Calculated properties

According to r²SCAN+rVV10, initially bare rutile GeO2(110), after adsorbing 8.4 HCl per nm² (1.07 nm² cell) (remark: sensitive to the slab's thickness) has a mean Bader charge of added H bonded to 1 O of 0.64 e and a mean H-O bond length for added H bonded to 1 O of 1.009 Å.

According to hybrid DFT (HSE06), a complex of substitutional sulfur and substitutional bismuth in diamond cubic elemental silicon (charge 0, spin 1/2, about Cs symmetry, nucleus: Si with 4 Si at 2.34 to 2.36 Å, 5.82 Å from the atom with the most spin, mean of 2 alike) (remark: probably depends on the cell's size) has a site spin magnetisation (Voronoi-cell integration) of 0.005 electrons, a local s-channel spin population (PAW-sphere projection) of 0.002 electrons and an integrated p spin density inside the atomic PAW sphere of 0.001 electrons.

According to hybrid DFT (HSE06), Sb on Si's site near the interface of pseudomorphic Si0.75Ge0.25 on Si(001) (2.1 Å into the Si0.75Ge0.25 from interface 1, at a site bonded to 4 Si) (remark: one site in one model; shallow levels aren't counted) has a lowest-energy charge state over the entire Si0.75Ge0.25 bandgap of 1 e.

According to optB88-vdW//rev-vdW-DF2, SiH4* dissociation into SiH3* and H* on Si-terminated NbSi2(10-12) with 16.3 preadsorbed F atoms per nm² (1.53 nm² cell) (remark: the same calculation in rev-vdW-DF2 missed its lab check on clean surfaces' barriers; the layer has a lower arrangement that the search missed; the surface itself rearranges; the layer rearranges into a higher form than its reference, and a lower one may exist; may include a further rebuilding of the surface) has a saddle-point energy with respect to the gaseous reactant of 1.36 eV.